| compound | system | theory | remark | ¹⁷O C_Q [MHz] |
|---|---|---|---|---|
| amorphous InGaZnO4 (cooled at 270 K/ps) | O atom (bonded to 1 In, 1 Ga and 1 Zn at 1.80 to 2.06 Å), defect-free, quenched sample 1 | LAK on r2SCAN geometries | such values missed their lab check; a learned potential made the glass | 4.66 |